When ScRhSi (Pnma) is calculated with r2SCAN, the 3d-projected electron count per Sc site in the occupied bands is 1.8, the DOS-weighted average of E − E_F over occupied Sc 3d states is -2.23 eV, the 4d-projected electron count per Rh site in the occupied bands is 8.4, the DOS-weighted average of E − E_F over occupied Rh 4d states is -3.23 eV, the 3p-projected electron count per Si site in the occupied bands is 3.0 and the DOS-weighted average of E − E_F over occupied Si 3p states is -3.46 eV.

We ran r2SCAN on Au7Zn3Ga (C2/m) and found that its 5d-projected electron count per Au site in the occupied bands is 9.8, its DOS-weighted average of E − E_F over occupied Au 5d states is -4.59 eV, its 3d-projected electron count per Zn site in the occupied bands is 10, its DOS-weighted average of E − E_F over occupied Zn 3d states is -7.67 eV, its 4s-projected electron count per Ga site in the occupied bands is 1.5 and its DOS-weighted average of E − E_F over occupied Ga 4s states is -6.47 eV.

When C8H6Br2O (P212121) is calculated with r2SCAN+rVV10, the 4p-projected electron count per Br site in the occupied bands is 5.0 and the Br 4p-band center vs. VBM (occupied states) is -1.64 eV.

When Pu2H2Br3Cl (P3m1) is calculated with r2SCAN+rVV10, the 6d-projected electron count per Pu site in the occupied bands is 2.0, the 5f-projected electron count per Pu site in the occupied bands is 5.3, the Pu 5f-band center vs. VBM (occupied states) is -0.87 eV, the 1s-projected electron count per H site in the occupied bands is 1.0, the H 1s-band center vs. VBM (occupied states) is -3.56 eV and the 4p-projected electron count per Br site in the occupied bands is 5.2.

We ran r2SCAN on Sr5Ag2Au (I4/mcm) and found that its 4d-projected electron count per Ag site in the occupied bands is 9.9, its DOS-weighted average of E − E_F over occupied Ag 4d states is -5.10 eV, its 5d-projected electron count per Au site in the occupied bands is 9.9 and its DOS-weighted average of E − E_F over occupied Au 5d states is -4.31 eV.

When Sc2CoNi (Fm-3m) is calculated with r2SCAN, the 3d-projected electron count per Sc site in the occupied bands is 2.0, the DOS-weighted average of E − E_F over occupied Sc 3d states is -2.04 eV, the 3d-projected electron count per Co site in the occupied bands is 7.9, the DOS-weighted average of E − E_F over occupied Co 3d states is -2.05 eV, the 3d-projected electron count per Ni site in the occupied bands is 8.8 and the DOS-weighted average of E − E_F over occupied Ni 3d states is -2.47 eV.

When YPdAl3 (Pnma) is calculated with r2SCAN, the 4d-projected electron count per Y site in the occupied bands is 2.2, the DOS-weighted average of E − E_F over occupied Y 4d states is -1.92 eV, the 4d-projected electron count per Pd site in the occupied bands is 9.3, the DOS-weighted average of E − E_F over occupied Pd 4d states is -4.44 eV, the 3p-projected electron count per Al site in the occupied bands is 2.2 and the DOS-weighted average of E − E_F over occupied Al 3p states is -3.16 eV.

When LiPb2BrCl4 (C2/m) is calculated with r2SCAN+rVV10, the 6s-projected electron count per Pb site in the occupied bands is 2.0, the Pb 6s-band center vs. VBM (occupied states) is -6.22 eV, the 6p-projected electron count per Pb site in the occupied bands is 1.3, the 4p-projected electron count per Br site in the occupied bands is 5.4, the Br 4p-band center vs. VBM (occupied states) is -1.30 eV and the 3p-projected electron count per Cl site in the occupied bands is 5.5.

We ran r2SCAN on Ti4GaC2Sb (P-6m2) and found that its 2p-projected electron count per C site in the occupied bands is 3.4, its DOS-weighted average of E − E_F over occupied C 2p states is -3.62 eV, its 5s-projected electron count per Sb site in the occupied bands is 1.6, its DOS-weighted average of E − E_F over occupied Sb 5s states is -10.37 eV and its 5p-projected electron count per Sb site in the occupied bands is 3.5.

When SrRhAtO6 (P312) is calculated with r2SCAN, the 4d-projected electron count per Rh site in the occupied bands is 7.0, the Rh 4d-band center vs. VBM (occupied states) is -2.87 eV, the 6p-projected electron count per At site in the occupied bands is 1.7, the At 6p-band center vs. VBM (occupied states) is -6.36 eV, the 2p-projected electron count per O site in the occupied bands is 4.9 and the O 2p-band center vs. VBM (occupied states) is -3.27 eV.

We ran r2SCAN on Ti2FePdBi2 (I-42d) and found that its 6s-projected electron count per Bi site in the occupied bands is 1.7, its Bi 6s-band center vs. VBM (occupied states) is -12.06 eV, its 6p-projected electron count per Bi site in the occupied bands is 3.8 and its Bi 6p-band center vs. VBM (occupied states) is -3.82 eV.

We ran r2SCAN+rVV10 on Ba5P3H (P63/mcm) and found that its 5p-projected electron count per Ba site in the occupied bands is 6.0, its Ba 5p-band center vs. VBM (occupied states) is -13.50 eV, its 3p-projected electron count per P site in the occupied bands is 4.9, its P 3p-band center vs. VBM (occupied states) is -1.27 eV, its 1s-projected electron count per H site in the occupied bands is 1.6 and its H 1s-band center vs. VBM (occupied states) is -3.28 eV.

When FeRuP (Pnma) is calculated with r2SCAN, the 3d-projected electron count per Fe site in the occupied bands is 6.9, the DOS-weighted average of E − E_F over occupied Fe 3d states is -2.46 eV, the 4d-projected electron count per Ru site in the occupied bands is 7.3, the DOS-weighted average of E − E_F over occupied Ru 4d states is -2.93 eV, the 3p-projected electron count per P site in the occupied bands is 3.5 and the DOS-weighted average of E − E_F over occupied P 3p states is -5.84 eV.

We ran r2SCAN+rVV10 on C18H28N2O2 (P-1) and found that its 2p-projected electron count per N site in the occupied bands is 3.4 and its N 2p-band center vs. VBM (occupied states) is -4.72 eV.

When La5In3Br (P63/mcm) is calculated with r2SCAN, the 5p-projected electron count per In site in the occupied bands is 2.2, the DOS-weighted average of E − E_F over occupied In 5p states is -1.03 eV, the 4p-projected electron count per Br site in the occupied bands is 5.1 and the DOS-weighted average of E − E_F over occupied Br 4p states is -6.01 eV.

When ZrRhGa4 (Cmcm) is calculated with r2SCAN, the 4p-projected electron count per Ga site in the occupied bands is 2.1 and the DOS-weighted average of E − E_F over occupied Ga 4p states is -3.97 eV.

We ran r2SCAN on HfNF (P21/c) and found that its 5d-projected electron count per Hf site in the occupied bands is 1.8, its Hf 5d-band center vs. VBM (occupied states) is -3.81 eV, its 2p-projected electron count per N site in the occupied bands is 4.2, its N 2p-band center vs. VBM (occupied states) is -2.58 eV, its 2p-projected electron count per F site in the occupied bands is 5.6 and its F 2p-band center vs. VBM (occupied states) is -6.19 eV.

We ran r2SCAN on RhTiRuSe4 (Cm) and found that its 4d-projected electron count per Rh site in the occupied bands is 8.1, its DOS-weighted average of E − E_F over occupied Rh 4d states is -3.12 eV, its 3d-projected electron count per Ti site in the occupied bands is 2.8, its DOS-weighted average of E − E_F over occupied Ti 3d states is -2.92 eV, its 4d-projected electron count per Ru site in the occupied bands is 7.2 and its DOS-weighted average of E − E_F over occupied Ru 4d states is -2.52 eV.

We ran r2SCAN on LaMnFeSi2 (I-4m2) and found that its 5d-projected electron count per La site in the occupied bands is 2.4, its DOS-weighted average of E − E_F over occupied La 5d states is -2.70 eV, its 4f-projected electron count per La site in the occupied bands is 0.2, its DOS-weighted average of E − E_F over occupied La 4f states is -1.91 eV, its 3d-projected electron count per Mn site in the occupied bands is 5.7 and its DOS-weighted average of E − E_F over occupied Mn 3d states is -2.77 eV.

When CaY5In3 (P63/mcm) is calculated with r2SCAN, the 4d-projected electron count per Y site in the occupied bands is 2.0, the DOS-weighted average of E − E_F over occupied Y 4d states is -1.41 eV, the 5s-projected electron count per In site in the occupied bands is 1.2, the DOS-weighted average of E − E_F over occupied In 5s states is -5.65 eV, the 5p-projected electron count per In site in the occupied bands is 2.7 and the DOS-weighted average of E − E_F over occupied In 5p states is -1.60 eV.

We ran r2SCAN on ScRhSb (F-43m) and found that its 3d-projected electron count per Sc site in the occupied bands is 1.7, its DOS-weighted average of E − E_F over occupied Sc 3d states is -1.87 eV, its 4d-projected electron count per Rh site in the occupied bands is 8.5, its DOS-weighted average of E − E_F over occupied Rh 4d states is -2.33 eV, its 5s-projected electron count per Sb site in the occupied bands is 1.6 and its DOS-weighted average of E − E_F over occupied Sb 5s states is -9.68 eV.

When Y3GeTe2 (Immm) is calculated with r2SCAN+rVV10, the 4d-projected electron count per Y site in the occupied bands is 2.1, the 4s-projected electron count per Ge site in the occupied bands is 1.4, the DOS-weighted average of E − E_F over occupied Ge 4s states is -8.47 eV, the 4p-projected electron count per Ge site in the occupied bands is 3.3, the DOS-weighted average of E − E_F over occupied Ge 4p states is -2.01 eV and the 5s-projected electron count per Te site in the occupied bands is 1.6.

When BaAu11Zn (C2/m) is calculated with r2SCAN, the 5p-projected electron count per Ba site in the occupied bands is 6.0, the DOS-weighted average of E − E_F over occupied Ba 5p states is -13.50 eV, the 5d-projected electron count per Au site in the occupied bands is 9.8, the DOS-weighted average of E − E_F over occupied Au 5d states is -4.35 eV, the 3d-projected electron count per Zn site in the occupied bands is 10 and the DOS-weighted average of E − E_F over occupied Zn 3d states is -7.67 eV.

When Ca6Ir2Au (Immm) is calculated with r2SCAN, the 5d-projected electron count per Ir site in the occupied bands is 8.8, the DOS-weighted average of E − E_F over occupied Ir 5d states is -2.05 eV, the 5d-projected electron count per Au site in the occupied bands is 9.8 and the DOS-weighted average of E − E_F over occupied Au 5d states is -4.47 eV.